{"compound": "the reaction SiH2Cl* → SiH2* + Cl* on Ni(111)", "method": "rev-vdW-DF2", "Si-Cl separation at the saddle point for the dissociating bond [Å]": 2.42, "ν_imag of the transition state (magnitude, slab frozen) [1/cm]": 89, "net atomic Bader charges summed over the adsorbate in the transition state [e]": 0.04, "zero-point energy correction to the forward activation energy [eV]": 0.03}
{"compound": "Mg + Y system (two neutral atoms in free space)", "system": "lowest potential curve found, separated-atom asymptote set to zero", "method": "scalar-relativistic MP2", "remark": "not checked against measurements", "interaction energy ΔE_int at 1.2 Å [eV]": 48.85, "interaction energy ΔE_int at 1.3 Å [eV]": 34.25, "interaction energy ΔE_int at 1.4 Å [eV]": 24.31, "interaction energy ΔE_int at 1.6 Å [eV]": 12.59, "interaction energy ΔE_int at 2.4 Å [eV]": 1.641, "interaction energy ΔE_int at 2.8 Å [eV]": 0.317}
{"compound": "gaseous ZnEt2(NHMe2)", "system": "name: (dimethylamine)diethylzinc", "method": "PBE0-D3(BJ)//ωB97X-D3(BJ)", "remark": "not checked against measurements; the ion is at best metastable", "vertical detachment energy of the anion (weakly bound fragments) [eV]": 0.31}
{"compound": "dangling bond on an N atom bonded to three Ga, near the Al2O3–GaN(0001) interface", "system": "1.1 Å into the GaN from interface 2, the N face, (000-1), of GaN against Al2O3, total charge 0, reaction: among the atoms of N• + H2, a step that breaks N-H and forms N-H", "method": "r²SCAN", "remark": "one path at one site in one model; not checked against measurements", "energy of the initial state with respect to the neutral dangling bond plus free H2 [eV]": 0.27, "E_FS − E(DB⁰) − E(H2, gas) [eV]": 0.27, "ΔE_rxn (separated reactants → separated products) [eV]": -0.09}
{"compound": "an isolated pair of neutral K and I atoms", "system": "lowest electronic state found, head-on collision, by centre-of-mass energy", "method": "scalar-relativistic ωB97M-V", "remark": "not checked against measurements", "distance of closest approach at 1 eV [Å]": 2.155, "distance of closest approach at 3 eV [Å]": 2.051, "distance of closest approach at 10 eV [Å]": 1.823, "distance of closest approach at 30 eV [Å]": 1.513, "distance of closest approach at 100 eV [Å]": 1.173, "distance of closest approach at 300 eV [Å]": 0.870}
{"compound": "α-cristobalite SiO2(101) with 4.9 single silanols per nm²", "system": "F atom (in F4HW; bonded to W; accepting an H bond from O; one of 4 alike) of the adsorbed product of the step O-WF5* + Si2H6 → O-WHF4* + SiH2(SiH3)F (earlier: WF6 binds at O-H and loses F as HF), coverage 0.61 per nm²", "method": "PBEsol ΔSCF on r2SCAN+rVV10 geometries", "remark": "its lab check passed, but had no case like this; the product may have lower forms; less sure, as electrons probably drifted into a level that the hole pulls down", "BE(F 1s) relative to E_vac of the surface prior to adsorption (single-line experimental calibration) [eV]": 690.95}
{"compound": "NiSi", "space_group": "Pnma", "system": "Cu migration by the interstitial mechanism, axes b < a < c", "method": "optB86b-vdW on r2SCAN geometries", "remark": "not checked against measurements", "energy barrier for migration parallel to [010] [eV]": 1.49, "migration energy in the (100) plane [eV]": 1.64, "migration energy for three-dimensional diffusion [eV]": 1.71, "formation energy of the highest transition state for Cu migration, referenced to bulk Cu [eV]": 3.19, "true interstitial energy above the ground-state configuration on a host lattice site [eV]": 0.27, "E_m for the direct interstitial mechanism, solute never residing on a host site [eV]": 1.37}
{"compound": "reactant complex of the gas-phase abstraction MoH2Cp2 + NH2 → MoHCp2 + NH3", "system": "multiplicity: doublet", "method": "r2SCAN-D4//ωB97X-D3(BJ)", "remark": "not checked against measurements", "relative enthalpy at 298 K (vs. separated reactants) [kJ mol⁻¹]": -13.1}
{"compound": "amorphous HfO2 with 6.7 OH per nm²", "system": "surface O atom (bonded to H and Hf, and to Si of the adsorbate; 0.1 Å below the adsorbate-free surface's top heavy atom; one of 2 alike) beside intact adsorbed SiCl4, coverage 0.84 per nm²", "method": "r2SCAN+rVV10", "remark": "one small patch, and a learned potential made the glass; at best metastable, as a reacted form is lower", "bond distance R(O–H) [Å]": 0.97, "bond distance R(O–Hf) [Å]": 2.19, "length of the O-Si bond to the adsorbed species [Å]": 1.81}
{"compound": "amorphous InGaZnO4 of low density (4.75 g/cm³)", "system": "In atom (with a share of the trapped electrons; neighbours O at 2.14, 2.16 and 2.19 Å; nearest metal Zn at 2.57 Å; 2.28 Å from the defect) at an O vacancy (charge 0; the missing O was bonded to 1 In, 1 Ga and 2 Zn; nearest metals Zn at 2.1 Å, Ga at 2.2 Å, In at 2.3 Å, Zn at 2.4 Å and Zn at 3.0 Å)", "method": "r²SCAN", "remark": "not checked against measurements; a learned potential made the glass; with the core hole its sign may differ", "initial-state In 1s core-level binding energy shift relative to the In average in the defect-free film [eV]": -0.08, "In 1s binding energy shift in the initial-state approximation, relative to the same atom without the defect [eV]": -0.19}
{"compound": "bare Cu(111) slab", "system": "Br atom (in Br3Si; bonded to Si) of reacted SiBr4 (split into Br3Si (on Cu) and Br (on Cu)), surface concentration Γ = 1.14 nm⁻²", "method": "PBEsol ΔSCF on r2SCAN+rVV10 geometries", "remark": "not checked against measurements; other products may be lower", "Br 3d5/2 core-electron binding energy shift (ΔCEBE) relative to Br bound to Si in an isolated SiBr4 molecule once the adsorbate-free substrate's work function is added [eV]": -2.48}
{"compound": "interstitial N at the (113) twin boundary in C54 TiSi2", "system": "solute coverage of one atom per 0.72 nm², a < b < c setting", "method": "r²SCAN", "remark": "not checked against measurements", "segregation energy at the most stable site, relative to an interstitial site in bulk TiSi2 (negative = favourable) [eV]": -1.83}
{"compound": "Ti_Ru at the Σ5(310)[001] STGB in RuAl (CsCl structure)", "system": "1.18 solutes per nm² of boundary", "method": "r²SCAN", "remark": "not checked against measurements", "lowest segregation energy relative to the same kind of site in bulk RuAl (negative if bound) [eV]": -1.50}
{"compound": "silicon dangling bond with three oxygen back bonds near the interface between SiO2 and Si(001) (model 3)", "system": "3.6 Å into the amorphous SiO2 from interface 2, total charge 0, reaction: Si-H + H′2 → Si-H′ + HH′", "method": "r2SCAN+rVV10 + transition-state theory with a kT/h prefactor", "remark": "one path at one site in one model; the same calculation in HSE06 missed its lab check", "decadic logarithm of the forward rate constant in 1/s, corrected for zero-point energy, at 125 °C": -16.6, "decadic logarithm of the forward rate constant in 1/s, corrected for zero-point energy, at 400 °C": -4.3, "log10 k_−1 (k_−1 in s⁻¹, reverse step, ZPE-corrected) at 125 °C": -20.9, "log10 k_−1 (k_−1 in s⁻¹, reverse step, ZPE-corrected) at 400 °C": -6.9}
{"compound": "F on O's site in a stack of monoclinic HfO2(010) between TiN(001) electrodes", "system": "2.1 Å from the electrode's outer plane at interface 1, at a site bonded to 3 Hf + 1 Ti, 9.4×10¹³ per cm²", "method": "LAK", "remark": "one site in one model; includes another atom's leaving its site; includes a wider rearrangement of the stack; only its sign was checked against measurements", "electron Schottky barrier shift (positive if the effective work function rises) [eV]": -0.21}
{"compound": "strontium copper phosphide Sr2Cu6P5", "space_group": "I4/mmm", "system": "relaxed using the r2SCAN functional", "method": "GGA-PBEsol", "average Fermi velocity [×10⁵ m/s]": 5.87}
{"compound": "the gas-phase silylation Mo(N(CH3)2)4 + SiH4 → Mo(N(CH3)2)3(SiH3) + HN(CH3)2", "method": "r2SCAN-D4//ωB97X-D3(BJ)", "remark": "not checked against measurements; a ground state's spin is unsure", "enthalpy of reaction at 298 K [kJ mol⁻¹]": 45.1}
{"compound": "V_O–S complex near the a-Al2O3/a-InGaZnO4 interface", "system": "within non-crystalline Al2O3, 0.4 Å from interface no. 2", "method": "r²SCAN", "remark": "one site in one model; one charge is only metastable; a nearby site is lower; a lower state of another sort isn't counted; includes a wider rearrangement of the stack; the same calculation in HSE06 missed its lab check", "defect level (+2/+1) above E_V of a-InGaZnO4 [eV]": 2.83}
{"compound": "amorphous oxide with a metal composition of In:Ga:Zn = 10:1:1", "system": "O atom (neighbours Ga at 1.88 Å (which has 4 O), In at 2.14 Å (6 O), In at 2.22 Å (5 O), In at 2.24 Å (6 O)), quenched, defect-free, sample ID 1, 1 eV broadening applied, energy calibrant: measured ZnO peak", "method": "r2SCAN with a full core hole", "remark": "not checked against measurements; a learned potential made the glass", "σ_peak (O K-edge absorption, 1st of 2 peaks) [Mb]": 1.21, "O K-edge absorption cross section at the 2nd of 2 peaks [Mb]": 0.85}
{"compound": "monoclinic ZrO2", "space_group": "P21/c", "system": "interstitial C, charge +3, spin 1/2, about C1 symmetry, nucleus: O with 1 C at 1.35 Å and 3 Zr at 2.25 to 2.43 Å, 1.35 Å from the atom with the most spin", "method": "HSE", "remark": "this charge is never the stable one", "¹⁷O A-tensor eigenvalue of smallest magnitude [MHz]": -8.70, "¹⁷O principal hyperfine coupling constant (middle by magnitude) [MHz]": -9.78, "oxygen-17 hyperfine interaction tensor eigenvalue farthest from zero [MHz]": -60.3, "core correction A_1c to the ¹⁷O Fermi-contact hyperfine coupling [MHz]": 12.3}
{"compound": "gas-phase reaction W(NtBu)2(NMe2)2 + SiH4 → W(NtBu)2H(NMe2) + SiH3(NMe2)", "method": "transition-state theory on PBE0-D3(BJ)", "remark": "not checked against measurements; a lower saddle may have been missed", "log10 of the reaction frequency per molecule (s⁻¹) in 100 Pa of co-reactant at 200 °C": -4.1, "log10 of the reaction frequency per molecule (s⁻¹) in 100 Pa of co-reactant at 300 °C": -3.2, "log10 of the reaction frequency per molecule (s⁻¹) in 100 Pa of co-reactant at 400 °C": -2.5}
{"compound": "gaseous PtO(OH)", "system": "name: hydroxooxoplatinum", "method": "CCSD(T)//ωB97X-D3(BJ)", "remark": "not checked against measurements", "first VDE of the corresponding monoanion [eV]": 2.95}
{"compound": "sublimation Al2(C6H11O)2Cl4(s) → Al2(C6H11O)2Cl4(g) (C6H11O has SMILES [O-]C1CCCCC1)", "system": "P-1 molecular crystal with 1 formula unit in the primitive unit cell", "method": "r2SCAN-D4//rev-vdW-DF2", "remark": "the same calculation in rev-vdW-DF2 missed its lab check on differences between like compounds", "static sublimation energy without vibrational contributions [kJ mol⁻¹]": 125.3, "enthalpy of sublimation at 298 K [kJ mol⁻¹]": 121.7, "D4 term of the sublimation energy excluding zero-point and thermal effects [kJ mol⁻¹]": 81.3}
{"compound": "Si(110) at 1 ML H coverage (one H on every top-layer Si)", "system": "butanethiol adsorbed, at a gas pressure of 10 Pa, in a 1.25 nm² simulation cell", "method": "transition-state theory on rev-vdW-DF2//r2SCAN+rVV10", "remark": "not checked against measurements", "lg θ_eq for molecular adsorption at 250 °C, with no reactions considered": -9.4}